Formula  Space group  Case  Functional  Remark  Result  expt.
GaNbF8  Cmmm  -  r²SCAN+D3(BJ)  doubtful  hole effective mass (harmonic mean over directions) 4.096 m0  -
C3H9ClSn  P21/m  at 2 GPa  mBJ  doubtful  hole effective mass (harmonic mean over directions) 3.485 m0  -
WTe2  #187  -  r²SCAN+rVV10  doubtful: two programs disagree under rev-vdW-DF2  hole effective mass (harmonic mean over directions) 1.427 m0  -
Bi3AsS3Te3  #6  -  rev-vdW-DF2  doubtful: the gap is so narrow that the bands may be inverted  hole effective mass (harmonic mean over directions) 0.188 m0  -
La2SnI2  #166  -  optPBE-vdW  -  hole effective mass (harmonic mean over directions) 0.751 m0; G_Hill 10.99 GPa; modulus of elasticity (Hill average) 27.77 GPa; C11 47.31 GPa; C12 13.99 GPa  -
wolframite InTaO4  #13  uniaxial [100] strain of -3%  vdW-DF2  doubtful  hole effective mass (harmonic mean over directions) 2.272 m0  -
CsSrCaO6Cl  R3  -  r2SCAN meta-GGA  doubtful  hole effective mass (harmonic mean over directions) 4.650 m0  -
InTeO3H  P-1  -  r2SCAN meta-GGA  -  hole effective mass (harmonic mean over directions) 1.374 m0; median energy of optical transitions 6.899 eV  -
HfSn4S8Se2  #12  -  r²SCAN+D3(BJ)  -  hole effective mass (harmonic mean over directions) 0.486 m0  -
MgSc2S4  #166  shear strain of +3.6% between the [11-20] and [1-100] directions  rev-vdW-DF2  -  hole effective mass (harmonic mean over directions) 1.785 m0; strain energy 1.374 meV atom⁻¹; τ_shear 0.519 GPa  -
Cs2HI  #127  under biaxial strain of +1% in the (001) plane  MS2  -  hole effective mass (harmonic mean over directions) 3.777 m0; strain energy 0.527 meV atom⁻¹; avg. in-plane stress (+ = tension) 0.210 GPa  -
CsNaZnS2  #15  +3% axial strain along [100] at fixed cross-section  DFT (PBEsol)  -  hole effective mass (harmonic mean over directions) 0.798 m0; strain energy 2.166 meV atom⁻¹; uniaxial stress (+ tensile, − compressive) 1.058 GPa  -
B2PAs  #160  under biaxial strain of +2.4% in the (10-10) plane  GFN1-xTB (tight binding)  -  hole effective mass (harmonic mean over directions) 0.223 m0; strain energy 16.48 meV atom⁻¹; avg. in-plane stress (+ = tension) 8.419 GPa  -
K2MnBr4  #139  -  DFT (PBEsol)  not the ground state  hole effective mass (harmonic mean over directions) 0.455 m0; G_Hill 8.11 GPa; modulus of elasticity (Hill average) 21.45 GPa; C11 37.57 GPa; C12 8.87 GPa; C13 12.98 GPa  -
LiAgGaBO4  #82  -  r2SCAN meta-GGA  -  hole effective mass (harmonic mean over directions) 1.484 m0  -
LiAlS2  #166  -  PBEsol+U  doubtful  hole effective mass (harmonic mean over directions) 0.762 m0  -
Rb5RhSeO2  #123  -  BEEF-vdW  doubtful  hole effective mass (harmonic mean over directions) 4.095 m0  -
CuAg3Hg2Si2S8  #1  at p = 1.5 GPa  r2SCAN meta-GGA  -  hole effective mass (harmonic mean over directions) 0.681 m0  -
RbFeO6I  P312  -  SCAN  doubtful  hole effective mass (harmonic mean over directions) 3.615 m0  -
Ga2Te5  I4/m  +3% uniaxial strain along [100]  MS-PBEl  doubtful  hole effective mass (harmonic mean over directions) 0.430 m0  -
CsCu2P  #141  at p = 2 GPa  GLLB-SC  doubtful  hole effective mass (harmonic mean over directions) 0.861 m0  -
Ba2MgHgO4  P2/m  -  r2SCAN meta-GGA  doubtful  hole effective mass (harmonic mean over directions) 1.403 m0  -
CaTiGe2O7  #5  -  r2SCAN meta-GGA  -  hole effective mass (harmonic mean over directions) 2.083 m0  -
In2PbMo2O8  #166  -  AM05  -  hole effective mass (harmonic mean over directions) 1.377 m0  -
Nb2Br7Cl  #8  -  r2SCAN meta-GGA  doubtful  hole effective mass (harmonic mean over directions) 4.516 m0  -
InAlN2  C2/m  -  r2SCAN meta-GGA  -  hole effective mass (harmonic mean over directions) 0.589 m0  -
CH6N4O4  #14  at p = 8 GPa  r²SCAN+D4  -  hole effective mass (harmonic mean over directions) 2.138 m0  -
Sn2SeTe  #31  uniaxial [100] strain of +2.4%  r2SCAN meta-GGA  -  hole effective mass (harmonic mean over directions) 0.196 m0  -
MgCdZnSe3  P63mc  at 1.5 GPa  r2SCAN meta-GGA  -  hole effective mass (harmonic mean over directions) 0.514 m0; median energy of optical transitions 6.076 eV  -
CSe2  #136  -  SOGGA  doubtful  hole effective mass (harmonic mean over directions) 0.967 m0  -
B1 ZnO  -  uniaxial [111] strain of -0.5%  r2SCAN meta-GGA  doubtful  hole effective mass (harmonic mean over directions) 0.779 m0  unstrained ZnO (P63mc): hole mass 0.59 m_e (overall value)
CdHgSi2P4  #82  -  SOGGA11  -  hole effective mass (harmonic mean over directions) 0.243 m0  -